DFT results

amorphous form of InGaZnO4, Ga atom (neighbours O at 1.82, 1.86 and 1.90 Å; H at 1.60 Å; nearest metal In at 3.17 Å; 1.6 Å from the defect) at an O vacancy holding one H (charge 0; as H on metal; the missing O was bonded to 1 In, 1 Ga and 1 Zn; nearest metals Ga at 1.8 Å, In at 2.0 Å, Zn at 2.5 Å, Zn at 2.8 Å and Ga at 3.6 Å) / r²SCAN (remark: not checked against measurements; a learned potential made the glass; it may ionize in a larger cell; this method's Ga and In couplings were 30 to 70% too small in two measured radicals; the isotropic part lacks core polarization; this form is never the stable one in HSE06) / ⁶⁹Ga Fermi-contact hyperfine constant -81.0 MHz / smallest-magnitude principal value of the ⁶⁹Ga hyperfine tensor -67.0 MHz / intermediate-magnitude ⁶⁹Ga A-tensor principal component -85.0 MHz / largest-magnitude ⁶⁹Ga A-tensor principal component -90.0 MHz
amorphous form of Ga2O3, Ga atom (neighbours O at 1.92, 1.92, 1.97 and 1.99 Å; nearest metal Ga at 2.95 Å; 1.7 Å from the defect) with the most spin in its sphere at an O vacancy (charge +1; the missing O was bonded to 3 Ga; nearest metals Ga at 1.7 Å, Ga at 1.9 Å, Ga at 2.0 Å, Ga at 3.1 Å and Ga at 3.4 Å) / LAK on r2SCAN geometries (remark: not checked against measurements; a learned potential made the glass; the isotropic part lacks core polarization; this form is never the stable one in HSE06) / ⁶⁹Ga Fermi-contact hyperfine constant 2035 MHz / smallest-magnitude principal value of the ⁶⁹Ga hyperfine tensor 1981 MHz / intermediate-magnitude ⁶⁹Ga A-tensor principal component 1983 MHz / largest-magnitude ⁶⁹Ga A-tensor principal component 2141 MHz